Calculations on the reaction CH3C(CH2)CHC(CH3)CH2O* → dmpd* + O* on Ru(10-11) (dmpd: 2,4-dimethylpentadienyl) with harmonic transition-state theory on r2SCAN+rVV10//rev-vdW-DF2 (remark: the same calculation in rev-vdW-DF2 missed its lab check on barriers) yield a log10 of the forward rate coefficient in s⁻¹ at 200 °C of 5.6, a log10 of the forward rate coefficient in s⁻¹ at 300 °C of 7.0, a log10 of the forward rate coefficient in s⁻¹ at 400 °C of 8.0 and a log10 of the reverse rate constant in s⁻¹ at 300 °C, per site at unit coverages of -4.8.
Calculations on the reaction CH3C(CH2)(CH3)N* → CH3C(CH3)N* + CH2* on Mo(110) with harmonic transition-state theory on RPBE//rev-vdW-DF2 yield a log10 of the forward rate coefficient in s⁻¹ at 200 °C of 7.7, a log10 of the forward rate coefficient in s⁻¹ at 300 °C of 8.7, a log10 of the forward rate coefficient in s⁻¹ at 400 °C of 9.5 and a log10 of the reverse rate constant in s⁻¹ at 300 °C, per site at unit coverages of 4.1.